PET-MAD-S 1.6 (machine-learned potential) gives a (010)-oriented Si<sub>4</sub>CGe<sub>3</sub> surface [Cm] (5.5 Å film) a surface energy σ of 1.06 J m⁻².
DFT (LDA) predicts that a (10-10)-oriented ScRuGe surface [P-62m] (17.8 Å film) has a surface energy σ of 2.33 J m⁻².
optB86b-vdW predicts that a (100)-oriented TiAl3-type NbGa<sub>3</sub> surface (9.4 Å film) (remark: doubtful: it includes the strain energy of another functional's geometry) has a surface energy σ of 1.76 J m⁻².
MACE-MPA-0 (machine-learned potential) gives a (111)-oriented Co<sub>3</sub>Cu surface [Pm-3m] (8.2 Å film) a surface energy σ of 1.84 J m⁻².
DFT (LDA) gives a (100)-oriented NbAsP surface [C2/m] (12.1 Å film) (remark: doubtful: it includes the strain energy of another functional's geometry) a surface energy σ of 1.80 J m⁻².
DFT-r2SCAN predicts that a (11-20)-oriented Cs<sub>2</sub>PtC<sub>2</sub> surface [P-3m1] (11.2 Å film) (remark: doubtful: it includes the strain energy of another functional's geometry) has a surface energy σ of 0.30 J m⁻².
DFT-PBEsol predicts that a (11-20)-oriented ZnSiCS surface [R3m] (6.6 Å film) has a surface energy σ of 1.01 J m⁻².
PET-OMat-S (machine-learned potential) gives the (001) surface of Ta2VC3 [Immm] (13.8 Å film) a surface energy σ of 2.94 J m⁻².
DFT-PBE gives a (110)-oriented alpha-tungsten monoboride surface (5.6 Å film) a surface energy σ of 2.58 J m⁻².
DFT-r2SCAN predicts that a (10-11)-oriented tr3-calcium disilicide surface (19.4 Å film) (remark: doubtful: it includes the strain energy of another functional's geometry) has a surface energy σ of 1.04 J m⁻².
DFT-r2SCAN predicts that a (010)-oriented barium diselenide surface [C2/c] (4.8 Å film) has a surface energy σ of 0.45 J m⁻².
DFT-PBEsol gives a (10-10)-oriented lutetium trifluoride surface [P-3m1] (10.1 Å film) a surface energy σ of 0.39 J m⁻².
DFT-PBE gives a (100)-oriented TiTa<sub>2</sub>Nb<sub>2</sub>N<sub>5</sub> surface [C2/m] (6.9 Å film) (remark: doubtful: it includes the strain energy of another functional's geometry) a surface energy σ of 1.79 J m⁻².
DFT (LDA) predicts that a (010)-oriented NbWCN surface [Cm] (8.7 Å film) has a surface energy σ of 3.78 J m⁻².
non-SCC DFTB (tight binding) gives the (100) surface of SiO2 [P21] (4.4 Å film) a surface energy σ of 0.71 J m⁻². As measured, SiO2 (phase not stated) has a mean surface energy of 0.287 J/m².
DFT-PBEsol predicts that a (100)-oriented Al<sub>2</sub>BP<sub>3</sub> surface [I-4m2] (7.2 Å film) has a surface energy σ of 0.97 J m⁻².
DFT-PBE gives a (111)-oriented L12 NbRu<sub>3</sub> surface [Pm-3m] (6.7 Å film) a surface energy σ of 2.33 J m⁻².
DFT-PBEsol predicts that the (001) surface of marcasite FeTe2 [Pnnm] (9.6 Å film) (remark: doubtful) has a surface energy σ of 1.22 J m⁻².
MACE-MPA-0 (machine-learned potential) gives a (100)-oriented AuCuSn<sub>8</sub> surface [C222] (10.0 Å film) a surface energy σ of 0.42 J m⁻².
DFT-PBE predicts that a (11-20)-oriented TlVC2 surface [#160] (7.0 Å thick) has a surface energy σ of -0.58 J m⁻².
PET-OMat-S (machine-learned potential) predicts that the (10-10) surface of PdCo2 [P63/mmc] (3.6 Å film) has a surface energy σ of 1.91 J m⁻².
DFT (LDA) gives a (100)-oriented C49 titanium disilicide surface [Cmcm] (3.5 Å film) a surface energy σ of 2.48 J m⁻².
MACE-MPA-0 (machine-learned potential) gives a (111)-oriented trilithium arsenide surface [Pm-3m] (6.8 Å film) a surface energy σ of 0.45 J m⁻².
RPBE predicts that a (100)-oriented ordered Sn<sub>0.5</sub>Si<sub>0.5</sub> surface [I-4m2] (8.0 Å film) (remark: doubtful: it includes the strain energy of another functional's geometry) has a surface energy σ of 0.52 J m⁻².